* the product complex of the gas-phase abstraction Hf(CH3O)4 + NH2 → Hf(CH3O)3(HCHO) + NH3, doublet: PBE0-D3(BJ)//ωB97X-D3(BJ) (remark: not checked against measurements) relative enthalpy at 298 K (vs. separated reactants) -122.7 kJ/mol
* product complex of the gas-phase ligand exchange Cu(dmap)2 + Al(CH3)2Cl → Cu(dmap)Cl + Al(dmap)(CH3)2, doublet; dmap: 1-dimethylamino-2-propoxide: ωB97M-V//ωB97X-D3(BJ) (remark: not checked against measurements) relative enthalpy at 298 K (vs. separated reactants) -241.6 kJ/mol
* an intermediate of the gas-phase ligand exchange MoBr4 + AlI3 → MoBr3I + AlBrI2, triplet, with both the old and the new bonds: PBE0-D3(BJ)//ωB97X-D3(BJ) (remark: not checked against measurements) relative enthalpy at 298 K (vs. separated reactants) -81.3 kJ/mol
* encounter complex in the gas-phase protolytic reaction of Ti(CH₃O)₂F₂ with CH₃OH yielding Ti(CH₃O)₃F and HF, multiplicity = 1: ωB97M-V//ωB97X-D3(BJ) (remark: not checked against measurements) relative enthalpy at 298 K (vs. separated reactants) -46.9 kJ/mol
* product complex of Hf(N(CH₃)₂)4 + H₂O₂ → Hf(N(CH₃)₂)3(OOH) + HN(CH₃)₂ (gas-phase protolysis), multiplicity = 1: ωB97M-V//ωB97X-D3(BJ) (remark: not checked against measurements) relative enthalpy at 298 K (vs. separated reactants) -159.8 kJ/mol
* product complex of the gas-phase ligand exchange Pt(CH3)2(cod) + Al(C2H5)3 → Pt(C2H5)(CH3)(cod) + Al(C2H5)2(CH3), singlet; cod: 1,5-cyclooctadiene: ωB97M-V//ωB97X-D3(BJ) (remark: not checked against measurements) relative enthalpy at 298 K (vs. separated reactants) -62.3 kJ/mol
* product complex of the vapor-phase ligand redistribution Al(C₂H₅)₃ + SiCl(CH₃)₃ → Al(C₂H₅)₂Cl + Si(CH₂CH₃)(CH₃)₃, multiplicity = 1: PW6B95-D3(BJ)//ωB97X-D3(BJ) (remark: not checked against measurements) relative enthalpy at 298 K (vs. separated reactants) -98.2 kJ/mol
* precursor complex in the gas-phase ligand metathesis of RuHF₄ with BH₃ giving RuH₂F₃ and BH₂F, quartet spin state: r2SCAN-D4//ωB97X-D3(BJ) (remark: not checked against measurements) relative enthalpy at 298 K (vs. separated reactants) -12.0 kJ/mol
* the reactant complex of the gas-phase ligand exchange ScH2Br + BH3 → ScH3 + BH2Br, singlet: PBE0-D3(BJ)//ωB97X-D3(BJ) (remark: not checked against measurements) relative enthalpy at 298 K (vs. separated reactants) -263.4 kJ/mol
* the product complex of the gas-phase protolysis WH3F3 + H2 → WH4F2 + HF, singlet: r2SCAN-D4//ωB97X-D3(BJ) (ωB97X-V for some structures) (remark: not checked against measurements) relative enthalpy at 298 K (vs. separated reactants) 109.9 kJ/mol
* the product complex of the gas-phase ligand exchange ScBr3 + In(CH3)3 → Sc(CH3)Br2 + In(CH3)2Br, singlet: r2SCAN-D4//ωB97X-D3(BJ) (remark: not checked against measurements) relative enthalpy at 298 K (vs. separated reactants) -133.0 kJ/mol
* reactant complex for gas-phase oxidative addition of N₂H₄ to RhCl₃ to give Rh(NH₂)₂Cl₃, multiplicity = 1: ωB97M-V//ωB97X-D3(BJ) (remark: not checked against measurements; a ground state's spin is unsure) relative enthalpy at 298 K (vs. separated reactants) -184.8 kJ/mol